Computed values

At the GFN1-xTB (tight binding) level, wurtzite AlAs (P63mc) (-2% biaxial strain in the (10-10) plane) shows an E_strain of 6.462 meV per atom and a mean biaxial stress (tension positive) of -2.403 GPa.
According to DFT (LDA), 1T-HfS2 (P-3m1) (+2.4% biaxial strain in the (0001) plane, other dimensions held) has an E_strain of 12.27 meV per atom and a mean biaxial stress (tension positive) of 3.936 GPa.